chalcopyrite ZnGeP2 in I-42d by an optimally tuned hybrid (PBE-based) -> optimally tuned short-range exact-exchange fraction 21.4 %, position variance ⟨r²⟩ − ⟨r⟩² of the tuning Wannier function 1.93 Å²
Al<sub>4</sub>SnBi<sub>2</sub>Te in I-42m by an optimally tuned hybrid (PBE-based) -> optimally tuned short-range exact-exchange fraction 29.3 %, position variance ⟨r²⟩ − ⟨r⟩² of the tuning Wannier function 4.35 Å²
Bi2OS2 in P4/nmm by an optimally tuned hybrid (PBE-based) -> optimally tuned short-range exact-exchange fraction 22.5 %, position variance ⟨r²⟩ − ⟨r⟩² of the tuning Wannier function 2.83 Å²
ordered BeSiAs<sub>0.5</sub>P<sub>1.5</sub> in C2 by an optimally tuned hybrid (PBE-based) -> optimally tuned short-range exact-exchange fraction 23.7 %, position variance ⟨r²⟩ − ⟨r⟩² of the tuning Wannier function 2.76 Å²
stannite-type Cu<sub>2</sub>ZnSiTe<sub>4</sub> by an optimally tuned hybrid (PBE-based) -> optimally tuned short-range exact-exchange fraction 30.6 %, position variance ⟨r²⟩ − ⟨r⟩² of the tuning Wannier function 3.19 Å²
BaAl<sub>4</sub>O<sub>7</sub> in Pnma by an optimally tuned hybrid (PBE-based) -> optimally tuned short-range exact-exchange fraction 36.3 %, position variance ⟨r²⟩ − ⟨r⟩² of the tuning Wannier function 1.07 Å²
ZnBeGe<sub>2</sub>N<sub>4</sub> in I-4 by an optimally tuned hybrid (PBE-based) -> optimally tuned short-range exact-exchange fraction 21.9 %, position variance ⟨r²⟩ − ⟨r⟩² of the tuning Wannier function 1.46 Å²
anti-K2NiF4-type Ca<sub>4</sub>Bi<sub>2</sub>O by an optimally tuned hybrid (PBE-based) -> optimally tuned short-range exact-exchange fraction 35.3 %, position variance ⟨r²⟩ − ⟨r⟩² of the tuning Wannier function 3.85 Å²
SrO2 in I4/mmm by an optimally tuned hybrid (PBE-based) -> optimally tuned short-range exact-exchange fraction 37.7 %, position variance ⟨r²⟩ − ⟨r⟩² of the tuning Wannier function 1.58 Å²
ZnBeSi<sub>2</sub>N<sub>4</sub> in Pc by an optimally tuned hybrid (PBE-based) -> optimally tuned short-range exact-exchange fraction 26.4 %, position variance ⟨r²⟩ − ⟨r⟩² of the tuning Wannier function 1.38 Å²
Ag2CdGeS4 in Pna21 by an optimally tuned hybrid (PBE-based) -> optimally tuned short-range exact-exchange fraction 28.7 %, position variance ⟨r²⟩ − ⟨r⟩² of the tuning Wannier function 2.13 Å²
AgHg<sub>2</sub>GaS<sub>4</sub> in I-42m by an optimally tuned hybrid (PBE-based) -> optimally tuned short-range exact-exchange fraction 25.0 %, position variance ⟨r²⟩ − ⟨r⟩² of the tuning Wannier function 2.30 Å²
ZnInAsTe in R3m by an optimally tuned hybrid (PBE-based) -> optimally tuned short-range exact-exchange fraction 30.8 %, position variance ⟨r²⟩ − ⟨r⟩² of the tuning Wannier function 3.50 Å²
scheelite-type AgTcO<sub>4</sub> in I4<sub>1</sub>/a by an optimally tuned hybrid (PBE-based) -> optimally tuned short-range exact-exchange fraction 38.4 %, position variance ⟨r²⟩ − ⟨r⟩² of the tuning Wannier function 1.32 Å²
β-Ge<sub>3</sub>N<sub>4</sub> by an optimally tuned hybrid (PBE-based) -> optimally tuned short-range exact-exchange fraction 21.6 %, position variance ⟨r²⟩ − ⟨r⟩² of the tuning Wannier function 1.30 Å²
BaSr<sub>4</sub>Au<sub>2</sub>O<sub>8</sub> in I4/mmm by an optimally tuned hybrid (PBE-based) -> optimally tuned short-range exact-exchange fraction 22.6 %, position variance ⟨r²⟩ − ⟨r⟩² of the tuning Wannier function 1.26 Å²
HfGeO<sub>4</sub> in I4<sub>1</sub>/amd by an optimally tuned hybrid (PBE-based) -> optimally tuned short-range exact-exchange fraction 28.2 %, position variance ⟨r²⟩ − ⟨r⟩² of the tuning Wannier function 1.03 Å²
Li<sub>7</sub>O<sub>2</sub>BrCl<sub>2</sub> in I4/mmm by an optimally tuned hybrid (PBE-based) -> optimally tuned short-range exact-exchange fraction 32.4 %, position variance ⟨r²⟩ − ⟨r⟩² of the tuning Wannier function 2.87 Å²
CuZn2GaTe4 in I-42m by an optimally tuned hybrid (PBE-based) -> optimally tuned short-range exact-exchange fraction 29.9 %, position variance ⟨r²⟩ − ⟨r⟩² of the tuning Wannier function 7.00 Å²
LaWBO<sub>6</sub> in P2<sub>1</sub> by an optimally tuned hybrid (PBE-based) -> optimally tuned short-range exact-exchange fraction 24.3 %, position variance ⟨r²⟩ − ⟨r⟩² of the tuning Wannier function 1.09 Å²
Y<sub>3</sub>ScO<sub>6</sub> in R-3 by an optimally tuned hybrid (PBE-based) -> optimally tuned short-range exact-exchange fraction 27.0 %, position variance ⟨r²⟩ − ⟨r⟩² of the tuning Wannier function 1.19 Å²
Cu<sub>2</sub>MgGeTe<sub>4</sub> in I-42m by an optimally tuned hybrid (PBE-based) -> optimally tuned short-range exact-exchange fraction 32.2 %, position variance ⟨r²⟩ − ⟨r⟩² of the tuning Wannier function 3.04 Å²
defect chalcopyrite ZnGa<sub>2</sub>S<sub>4</sub> in I-4 by an optimally tuned hybrid (PBE-based) -> optimally tuned short-range exact-exchange fraction 29.3 %, position variance ⟨r²⟩ − ⟨r⟩² of the tuning Wannier function 2.06 Å²
BeTe in F-43m by an optimally tuned hybrid (PBE-based) -> optimally tuned short-range exact-exchange fraction 35.2 %, position variance ⟨r²⟩ − ⟨r⟩² of the tuning Wannier function 2.81 Å²